PBEsol on HSE06 geometries predicts that fluorine incorporated on the oxygen sublattice neighboring niobium incorporated on the zirconium sublattice in monoclinic zirconium dioxide (charge +1, spin 1/2, on the O site with 3 Zr at a mean 2.09 Å, about C1 symmetry, nucleus: F with 2 Zr at 2.15 to 2.28 Å and 1 Nb at 2.23 Å, part of the defect, 2.23 Å from the atom with the most spin) (remark: in a test radical the isotropic part was over 25% off the all-electron value) has a ¹⁹F isotropic hyperfine interaction A_iso of -1.94 MHz and a ¹⁹F dipolar hyperfine coupling T (A∥ = A_iso + 2T) of 22.7 MHz. r2SCAN on HSE06 geometries predicts that fluorine incorporated on the oxygen sublattice neighboring nitrogen incorporated on the oxygen sublattice in alpha-aluminum oxide (R3̄c) (charge +1, spin 1/2, about C1 symmetry, nucleus: F with 3 Al at 1.89 to 2.16 Å, part of the defect, 2.66 Å from the atom with the most spin) (remark: in a test radical the isotropic part was over 25% off the all-electron value) has a ¹⁹F isotropic hyperfine interaction A_iso of -14.9 MHz and a ¹⁹F dipolar hyperfine coupling T (A∥ = A_iso + 2T) of 2.61 MHz. DD-PBE0 on HSE06 geometries gives F on O's site next to interstitial H in HfO2 (Pca21) (charge -1, spin 1/2, on the O site with 3 Hf at a mean 2.10 Å, about C1 symmetry, nucleus: F with 1 H at 2.09 Å and 4 Hf at 2.09 to 2.67 Å, part of the defect, 2.54 Å from the atom with the most spin) (remark: this charge is never the stable one; the electron may be partly the host's own) a ¹⁹F isotropic hyperfine interaction A_iso of 62.1 MHz, a ¹⁹F dipolar hyperfine coupling T (A∥ = A_iso + 2T) of 21.6 MHz and a N↑ − N↓ in the atom's Voronoi cell of 0.038 electrons.